First-principles data

| Compound | Symmetry | System | Method | Remark | Result |
|---|---|---|---|---|---|
| Ti2CaSrN4 | P4mm | neutral Sr self-interstitial, 32-atom cell | LDA | - | highest spin moment of any atom 0.000 μB |
| Al2ZnPtCa | I4mm | (1 0 0) surface plane, 12.4 Å film | LDA | - | workfunction 3.68 eV |
| Ta2Be17 | R-3m | neutral Ta vacancy, 38-atom cell, Be-rich | revTPSS | doubtful: it includes the strain energy of another functional's geometry | E_f 2.09 eV |
| Ni5Co4Fe4 | I4/m | (1 0 0) surface plane, 4.5 Å film | PET-OMat-S (machine-learned potential) | - | specific surface energy 2.57 J/m^2 |
| NiPdPtFe | I-4m2 | neutral Fe-on-Ni antisite, 32-atom cell | r2SCAN | - | density of electronic states g(E) within roughly 0.4 eV on either side of the Fermi level 0.708 states/eV per atom; degree of spin polarisation around EF -61.40 %; total spin magnetic moment of the cell 41.35 μB; highest spin moment of any atom 3.438 μB |
| TeSO4 | Cc | neutral O vacancy (site 1 of 4), 24-atom cell, from the pure elements | HSE06 | - | E_f 2.80 eV |
| Hg2AgPd4 | Immm | - | PBEsol | - | cell volume per atom 16.2 Å³/atom |
| BeMgC2N4 | C222 | - | r2SCAN | - | cell volume per atom 11.6 Å³/atom |